Computed values

Compound	Space group	Case	lab value	Theory	Remark	Result
Sr2ZrSnO6	P4/m	-	-	DFT-PBEsol	-	volume per atom 13.6 Å3/atom
Cu	-	-	C44 = 75.4 GPa (fcc)	DFT-PBEsol	-	elastic stiffness c44 91.68 GPa
copper bismuth oxide CuBiO2	P4mm	-	-	DFT-PBE	-	elastic stiffness c13 27.39 GPa; elastic stiffness c33 36.41 GPa; elastic stiffness c44 6.88 GPa
Pb5C3Ge2	P3m1	at 3 GPa	-	DFT-PBEsol	-	volume per atom 21.6 Å3/atom
TeMoO6	-	two-dimensional structure	-	DFT (LDA)	-	lattice parameter b 3.734 angstrom
La4N3F3	P2/m	-4.5% (001) biaxial strain, out-of-plane dimension fixed	-	PET-MAD-S 1.6 (machine-learned potential)	-	energy relative to the unstrained structure 51.27 meV/atom; ⟨σ_∥⟩ (tension positive) -11.35 GPa
scandium aluminum oxide ScAlO3	R3c	-	-	DFT-r2SCAN	-	theoretical bandgap energy 5.29 eV
molybdenum sulfide MoS2	-	two-dimensional structure	-	DFT-r2SCAN	-	work function Φ 5.22 eV
Nb4WC5	R-3m	-	-	DFT-r2SCAN	-	volume per atom 11.2 Å3/atom
fluorite IrO2	Fm-3m	-	-	DFT-PBEsol	-	density of electronic states g(E) within roughly 0.2 eV on either side of the Fermi level 0.458 states/eV per atom; ⟨v_F⟩ 4.699 10⁵ m/s
ordered In0.25Ga0.5Al0.25As	Pm	-	-	DFT-PBE	-	mean bond length between the As site and its 4 nearest neighbours 2.537 angstrom
Cd2Zn3S3Te2	R3m	+1% biaxial strain in the (11-20) plane	-	DFT-PBEsol	-	volume per atom 25.0 Å3/atom
ordered WSe0.5Te1.5	P3m1	-4.5% axial strain along [1-100] at fixed cross-section	-	HSE06@PBE	-	theoretical smallest direct gap 1.474 eV
Cr-Ir compound CrIr3	Pm-3m	-	-	DFT (LDA)	-	minimum optical phonon frequency ω_min at the Γ point (imaginary modes negative) 125.8 cm^-1
tantalum platinum selenide TaPtSe4	P2/m	-	-	PET-MAD-S 1.6 (machine-learned potential)	doubtful: it includes the strain energy of another functional's geometry	E_form -0.57 eV per atom
NbTiSi4	F222	-	-	DFT-r2SCAN	-	density of electronic states g(E) within roughly 0.2 eV on either side of the Fermi level 0.241 states/eV per atom
Pb2SeTe	Cm	-	-	LAK	doubtful: it includes the strain energy of another functional's geometry	total energy with respect to the C2/m-ordered phase -7.446 meV/atom
Hf3Zr3N4	Cm	+1% uniaxial strain along [001]	-	DFT-PBEsol	-	density of electronic states g(E) within roughly 0.2 eV on either side of the Fermi level 0.451 states/eV per atom; energy relative to the unstrained structure 1.173 meV/atom; σ_uniaxial (tensile > 0) 3.079 GPa
Ti2Ta3C3Sn2	P3m1	-	-	DFT-PBEsol	-	E_form 0.47 eV per atom
ordered In0.25Ga0.25Al0.5N	P-42m	under biaxial strain of -0.5% in the (001) plane	-	DFT-PBEsol	without LO-TO splitting	highest Γ-point phonon frequency 671 cm^-1
Ge3N4	P31c	-0.8% biaxial strain in the (0001) plane	-	DFT-PBEsol	-	hole effective mass m_h* harmonically averaged over directions 1.408 m₀
niningerite (MgS)	-	+3.6% shear deformation between [001] and [110]	unstrained MgS (Fm-3m): refractive index = 2.268 (at 589 nm, 298 K); unstrained MgS (rock-salt, Fm-3m): electronic permittivity = 5.11	DFT-PBE	-	ε_∞ (isotropic average) 5.421; polarization-averaged long-wavelength refractive index 2.328
Heusler MnNi2Sn	-	-	a = 6.048 Å (L2_1 (Heusler))	DFT-PBE	-	cell parameter a 6.058 angstrom; density ρ 8.693 g/cm^3; mean NN distance 2.623 angstrom
vanadium nickel aluminum oxide VNi2AlO6	R3	-	-	DFT-r2SCAN	-	largest on-site spin moment 1.590 μ_B